Computed values

Nd4Mg3Co2 in P2/m / r2SCAN+DMFT at 600 K with a fixed double counting, paramagnetic, with an assumed rate for phonons (remark: with mostly assumed scattering) / resistivity at 600 K by DMFT: 88 μΩ cm / Seebeck coefficient at 600 K by DMFT: -6.9 μV/K